First-principles data

When the point defect Ti_i in c-silicon (defect conc. 1E20/cm3, q = +1, 3 unpaired e⁻, excl. free-carrier scattering) is calculated with HSE06 (partly with r2SCAN force constants) + T-matrix and Boltzmann transport (remark: the same calculation in r2SCAN missed its lab check on dopants that give free carriers; leaves out scattering by the defect's spin or reorientation), the mode-averaged phonon-defect scattering rate at 1 THz with only the interatomic force constants (IFCs) perturbed is 0.023 ns⁻¹, the mode-averaged phonon-defect scattering rate at 1.5 THz with only the interatomic force constants (IFCs) perturbed is 0.13 ns⁻¹, the mode-averaged phonon-defect scattering rate at 2 THz with only the interatomic force constants (IFCs) perturbed is 0.47 ns⁻¹, the mode-averaged phonon-defect scattering rate at 3 THz with only the interatomic force constants (IFCs) perturbed is 4.9 ns⁻¹, the mode-averaged phonon-defect scattering rate at 4 THz with only the interatomic force constants (IFCs) perturbed is 56 ns⁻¹ and the mode-averaged phonon-defect scattering rate at 6 THz with only the interatomic force constants (IFCs) perturbed is 140 ns⁻¹.